First-principles data

Task: estimate the rVV10 result for Sc4SSeTe4 in Pm.
Answer: heat of formation -1.35 eV atom⁻¹

Task: estimate the r²SCAN+SOC result for Au2Cs3P2Rb in No. 6.
Answer: heat of formation -0.58 eV atom⁻¹

Task: estimate the MACE-MPA-0+D3(BJ) (machine-learned potential) result for BCa3O3P in No. 194.
Answer: heat of formation -2.51 eV atom⁻¹

Q: What does r2SCAN meta-GGA give for Ge2SSeSn2Te2 in No. 6 (remark: doubtful: it includes the strain energy of another functional's geometry)?
A: The heat of formation is -0.21 eV atom⁻¹.

Task: estimate the r2SCAN meta-GGA result for AlNZr2 in No. 166.
Answer: heat of formation -1.16 eV atom⁻¹

Q: What does DFT-LDA give for C3GeSnTa3 in No. 38 (remark: doubtful: it includes the strain energy of another functional's geometry)?
A: The heat of formation is 0.42 eV atom⁻¹.

Task: estimate the vdW-DF-cx result for MgZr in No. 129 (remark: doubtful: it includes the strain energy of another functional's geometry).
Answer: heat of formation -0.01 eV atom⁻¹

Q: What does OFR2 give for Ta2W5 in No. 166?
A: The heat of formation is -0.09 eV atom⁻¹.

Q: What does r2SCAN meta-GGA give for GeLa2Pd3 in No. 166?
A: The heat of formation is -0.82 eV atom⁻¹.

Task: estimate the MACE-MPA-0 (machine-learned potential) result for TiFeCoSi in F-43m.
Answer: heat of formation -0.67 eV atom⁻¹

Q: What does mBEEF give for Al3CuRh in No. 107?
A: The heat of formation is -0.60 eV atom⁻¹.

Task: estimate the r²SCAN-L result for Al4BiPSb2 in No. 115.
Answer: heat of formation -0.26 eV atom⁻¹

Q: What does r2SCAN meta-GGA give for IrTi2 in No. 140?
A: The heat of formation is -0.64 eV atom⁻¹.

Q: What does r2SCAN meta-GGA give for HfNb3S6 in No. 148?
A: The heat of formation is -1.33 eV atom⁻¹.

Q: What does PET-MAD-S 1.6 (machine-learned potential) give for CsI2In in No. 166?
A: The heat of formation is -1.24 eV atom⁻¹.

Task: estimate the MS-B86bl result for AlAsSZn in No. 160.
Answer: heat of formation -0.63 eV atom⁻¹